DFT results

At the r2SCAN level, monoclinic NaTmW2O8 (P2/c, #13) shows a G of 44 GPa and an elastic modulus (E) of 115 GPa.

At the the study of a defect (r2SCAN, against HSE06's band edges, with one trapped carrier's self-interaction removed) level, Na(i) in barium tetragermanate-type BaSi4O9 (P321, #150) shows a ΔHf of the defect at EF = E_VBM + Eg/2 in its most favorable growth limit of 0.25 eV and an interstitial E_f at EF = Eg/2 (elemental chemical potential) of -0.70 eV.

At the r2SCAN level, Ta3Nb5 (P4/mmm) shows a surface energy γ of the lowest-energy face in its most stable termination of 2.19 J/m2 and a Φ (lowest-energy face, lowest-energy termination) of 4.59 eV.

At the r2SCAN, against HSE06's band edges level, N on O's site in Ba3Y2O6 (I4/mmm) shows a classical carrier capture barrier ΔEb of 0.36 eV and a peak position of the acceptor luminescence band of 1.19 eV.